With r²SCAN, we obtain for hydrogen interstitial in a-InGaZnO4 (hydroxyl form, q = +1, O bound to Ga/In at 2.00/2.28 Å, next-closest O to H 1.86 Å away) (remark: a learned potential made the glass; this method's wavenumbers just missed their lab check) a calculated harmonic O-H stretch frequency of 3389 cm-1, a r(O–H) of 0.982 angstrom and a H Bader charge of 0.60 e.